Simulation summary

[LAK on r2SCAN geometries] amorphous Ga-Zn oxide (Ga:Zn = 1:5), metal with the most spin at an O vacancy holding one H (charge 0; with one electron trapped on metals) (remark: not checked against measurements; a learned potential made the glass; the isotropic part lacks core polarization; such forms are almost never the stable ones; some sites may ionize in a larger cell; some sites aren't minima in HSE06): A_iso(⁶⁹Ga), averaged over 13 sites where that is Ga = 1959 MHz, isotropic ⁶⁹Ga hyperfine coupling, lowest of 13 sites where that is Ga = 812 MHz, isotropic ⁶⁹Ga hyperfine coupling, highest of 13 sites where that is Ga = 3625 MHz, site-to-site 1σ variation in the isotropic hyperfine coupling of ⁶⁹Ga over the 13 sites where that is Ga = 835 MHz